{"compound": "Ba3CaH8", "space_group": "Pm-3m", "method": "PET-MAD-S 1.6+D3(BJ) (machine-learned potential)", "lowest optical phonon frequency at Γ (imaginary shown as negative) [cm-1]": 94.31}
{"compound": "LaSbRu2O6", "space_group": "R3, No. 146", "method": "MACE-MPA-0 (machine-learned potential)", "single-crystal elastic constant C44 [GPa]": 43.33, "Poisson's ratio (Voigt–Reuss–Hill average)": 0.381, "longitudinal acoustic velocity (polycrystalline average) [km/s]": 4.969, "transverse acoustic velocity vT in polycrystalline form [km/s]": 2.180, "Debye temperature from elastic constants [K]": 314.8}
{"compound": "Mn4NiZn5", "space_group": "Cmmm", "method": "GGA-PBEsol", "volume per atom [Å³ per atom]": 12.4}
{"compound": "Ti3Hf2C2N3", "space_group": "R3m, No. 160", "system": "+2.4% equibiaxial strain in (0001)", "method": "GGA-PBE", "calculated bandgap [eV]": 0.00}